| compound | symmetry | theory | result |
|---|---|---|---|
| TiMo3N4 | P63/mmc | DFT-HSE06 | elastic modulus C33 878.9 GPa; elastic modulus C44 250.5 GPa; Poisson's ratio (Voigt–Reuss–Hill average) 0.293 |
| Zr3Ag5 | No. 123 | DFT-PBEsol | elastic modulus C33 124.5 GPa; elastic modulus C44 69.40 GPa; Poisson's ratio (Voigt–Reuss–Hill average) 0.349; polycrystalline longitudinal sound velocity 4.240 km s⁻¹; transverse acoustic velocity vT in polycrystalline form 2.041 km s⁻¹; ΘD (elastic) 257.2 K |
| Ta2TiNb12 | No. 87 | DFT-PBEsol | elastic modulus C33 267.8 GPa; elastic modulus C44 28.46 GPa; maximum zone-centre phonon frequency ω_max of the modelled cell 197.8 cm⁻¹; enthalpy of mixing ΔH_mix from the I4/m end members TiNb4 and TaNb4 1.335 meV per atom; Poisson's ratio (Voigt–Reuss–Hill average) 0.399; polycrystalline longitudinal sound velocity 4.922 km s⁻¹ |
| Ti2NbSb | P4/mmm | DFT-r2SCAN | elastic modulus C33 282.5 GPa; elastic modulus C44 73.84 GPa; Poisson's ratio (Voigt–Reuss–Hill average) 0.274; polycrystalline longitudinal sound velocity 5.746 km s⁻¹; transverse acoustic velocity vT in polycrystalline form 3.205 km s⁻¹; ΘD (elastic) 404.7 K |
| Y2SiS | I41/amd | DFT-HSE06 | elastic modulus C33 177.3 GPa; elastic modulus C44 40.22 GPa; Poisson's ratio (Voigt–Reuss–Hill average) 0.214 |
| TiV2 | No. 194 | DFT-PBEsol | elastic modulus C33 198.2 GPa; elastic modulus C44 4.05 GPa; Poisson's ratio (Voigt–Reuss–Hill average) 0.474; polycrystalline longitudinal sound velocity 5.455 km s⁻¹; transverse acoustic velocity vT in polycrystalline form 1.216 km s⁻¹; ΘD (elastic) 170.3 K |
| Ni2AgIn2 | P3m1 | DFT-PBEsol | elastic modulus C33 214.4 GPa; elastic modulus C44 32.19 GPa; Poisson's ratio (Voigt–Reuss–Hill average) 0.354; polycrystalline longitudinal sound velocity 4.284 km s⁻¹; transverse acoustic velocity vT in polycrystalline form 2.035 km s⁻¹; ΘD (elastic) 267.0 K |
| Ca4Ag2AuBi | R-3m | DFT-r2SCAN | elastic modulus C33 47.48 GPa; elastic modulus C44 20.08 GPa; Poisson's ratio (Voigt–Reuss–Hill average) 0.300; polycrystalline longitudinal sound velocity 3.243 km s⁻¹; transverse acoustic velocity vT in polycrystalline form 1.735 km s⁻¹; ΘD (elastic) 194.6 K |
| BaPt4Si4 | No. 87 | DFT-PBEsol | elastic modulus C33 304.8 GPa; elastic modulus C44 38.45 GPa; Poisson's ratio (Voigt–Reuss–Hill average) 0.336; polycrystalline longitudinal sound velocity 4.430 km s⁻¹; transverse acoustic velocity vT in polycrystalline form 2.204 km s⁻¹; ΘD (elastic) 279.9 K |
| Ca3W2N6 | I4/mmm | DFT-PBEsol | elastic modulus C33 211.3 GPa; elastic modulus C44 51.14 GPa; Poisson's ratio (Voigt–Reuss–Hill average) 0.297; polycrystalline longitudinal sound velocity 6.141 km s⁻¹; transverse acoustic velocity vT in polycrystalline form 3.300 km s⁻¹; ΘD (elastic) 462.9 K |
| MgPb3S4 | No. 166 | DFT-PBEsol | elastic modulus C33 99.52 GPa; elastic modulus C44 46.60 GPa; Poisson's ratio (Voigt–Reuss–Hill average) 0.286; polycrystalline longitudinal sound velocity 3.956 km s⁻¹; transverse acoustic velocity vT in polycrystalline form 2.165 km s⁻¹; ΘD (elastic) 250.5 K |
| Ca3La2 | No. 166 | DFT-PBEsol | elastic modulus C33 46.50 GPa; elastic modulus C44 8.36 GPa; Poisson's ratio (Voigt–Reuss–Hill average) 0.294; polycrystalline longitudinal sound velocity 3.181 km s⁻¹; transverse acoustic velocity vT in polycrystalline form 1.718 km s⁻¹; ΘD (elastic) 169.9 K |